Computed values

| compound | symmetry | system | theory | remark | result |
|---|---|---|---|---|---|
| single interstitial Sn atom in a-SiO2 | - | charge 0, mean over cells' lowest sites | HSE06 on r²SCAN geometries | not checked against measurements; a learned potential made the glass | insertion energy relative to an isolated Sn atom -0.41 eV |
| Al3Sc | Pm-3m | V_Al–P complex, P next to 4 Sc and 8 Al, including the vacancy's formation, P taken from PH3 with release of H2, removed Al referred to the pure element | RPBE on rescaled r²SCAN geometries | not checked against measurements | solution energy without ZPE correction 0.51 eV; E_sol incl. r2SCAN ZPE 0.31 eV |
| Si2Ti | Fddd | V_Ti–F complex, F next to 1 Si and 1 Ti, including the vacancy's formation, F taken from F2 gas, removed Ti referred to the pure element | r²SCAN+rVV10 on rescaled r²SCAN geometries | not checked against measurements | solution energy without ZPE correction 2.21 eV; E_sol incl. r2SCAN ZPE 2.23 eV |
| fluorinated silicate glass (SiOF) containing 7 at.% F (Si36F8O68 cell) | - | one H2O molecule, at one cell's lowest site, centred 2.63 Å from the nearest atom of the undisturbed glass, closest contact H to O 2.01 Å | rev-vdW-DF2 on r²SCAN+rVV10 geometries | not checked against measurements; the glass is a bond-switching model | E_sol (vs. free gas, < 0 if bound) -0.43 eV |
| extra In atom in amorphous fluorosilicate glass (SiOF) with 7% F | - | charge 0, mean over cells' lowest sites | PBEsol on r²SCAN geometries | not checked against measurements; the glass is a bond-switching model | solution energy referenced to bulk In 2.53 eV; insertion energy relative to an isolated In atom -0.19 eV |
| interstitial Ru impurity in hydrogenated silicon carbonitride dielectric (amorphous SiCN:H, [H] = 21 at.%) | - | charge +1, Fermi level at mid-gap, mean over cells' lowest sites | r²SCAN+rVV10 on r²SCAN geometries | not checked against measurements; the glass is a bond-switching model; the guest binds to a flaw of the glass in some cells; the glass settled further in some cells | solution energy referenced to bulk Ru 1.31 eV; insertion energy relative to an isolated Ru atom -5.37 eV |
| extra Ba atom in OSG (SiCOH) in which one quarter of the bridges are CH2 | - | charge +2, Fermi level at mid-gap, mean over cells' lowest sites | DD-PBE0 on r²SCAN geometries | not checked against measurements; the glass is a bond-switching model | insertion energy relative to an isolated Ba atom -3.76 eV |
| single interstitial Ge atom in a-Si3N4 | - | charge 0, mean over cells' lowest sites | r2SCAN | not checked against measurements; a learned potential made the glass; the guest binds to a flaw of the glass in some cells | solution energy referenced to bulk Ge 2.05 eV; insertion energy relative to an isolated Ge atom -1.82 eV |
| an extra K atom in amorphous TiSi2O6 | - | charge +1, Fermi level at mid-gap, mean over cells' lowest sites | PBEsol on r²SCAN geometries | not checked against measurements; a learned potential made the glass | solution energy referenced to bulk K -3.31 eV; insertion energy relative to an isolated K atom -4.24 eV |
| Si3N4 glass | - | one Kr atom, at one cell's lowest site, centred 2.64 Å from the nearest atom of the undisturbed glass, closest contact Kr to N 2.82 Å | PBE0-D3(BJ) on r²SCAN+rVV10 geometries | not checked against measurements; a learned potential made the glass | E_sol (vs. free gas, < 0 if bound) 1.47 eV |
| Al3Ti | I4/mmm | V_Ti–C complex, C next to 4 Al and 1 Ti, including the vacancy's formation, C taken from diamond, removed Ti referred to the pure element | r²SCAN+rVV10 on rescaled r²SCAN geometries | not checked against measurements; a site further from the vacancy may bind it more | solution energy without ZPE correction 3.52 eV |
| single interstitial Na atom in a-Si4O5N2 | - | charge +1, Fermi level at mid-gap, mean over cells' lowest sites | PBEsol on r²SCAN geometries | not checked against measurements; a learned potential made the glass | solution energy referenced to bulk Na -1.39 eV; insertion energy relative to an isolated Na atom -2.54 eV |
| carbon-doped oxide (SiCOH) with two CH3 for every three Si (amorphous Si27C18O45H54 model) | - | one H2 molecule, at one cell's lowest site, centred 2.69 Å from the nearest atom of the undisturbed glass, closest contact H to H 2.53 Å | r²SCAN+rVV10 | not checked against measurements; the glass is a bond-switching model | E_sol (vs. free gas, < 0 if bound) -0.10 eV; vibrational zero-point contribution to the solution energy E_sol 0.06 eV |
| amorphous Al2O3 | - | one He atom, at one cell's lowest site, centred 2.59 Å from the nearest atom of the undisturbed glass, closest contact He to O 2.63 Å | r²SCAN+rVV10 | not checked against measurements; a learned potential made the glass | E_sol (vs. free gas, < 0 if bound) 0.05 eV; vibrational zero-point contribution to the solution energy E_sol 0.04 eV |
| single interstitial Al atom in a-Si4O5N2 | - | charge +1, Fermi level at mid-gap, mean over cells' lowest sites | r2SCAN | not checked against measurements; a learned potential made the glass | solution energy referenced to bulk Al 0.02 eV; insertion energy relative to an isolated Al atom -3.57 eV |
| an extra Sn atom in amorphous AlN | - | charge +1, Fermi level at mid-gap, mean over cells' lowest sites | PBEsol on r²SCAN geometries | not checked against measurements; a learned potential made the glass; the glass settled further in some cells | solution energy referenced to bulk Sn 2.15 eV; insertion energy relative to an isolated Sn atom -1.42 eV |